DFT results

[MACE-MPA-0 (machine-learned potential)] La2AsBi (space group P4/mmm): bulk modulus = 52 GPa
[MACE-MPA-0 (machine-learned potential)] tetragonal Ba₃Lu₂O₆ (space group I4/mmm, no. 139): bulk modulus = 86 GPa
[SevenNet-l3i5 (machine-learned potential)] tetragonal B₄N₅Sb (space group I4̄, no. 82) (remark: doubtful: the cell is unstable against strain in DFT): bulk modulus = 335 GPa
[GGA-PBEsol] CrTa4NbB6 (space group P2/m): bulk modulus = 261 GPa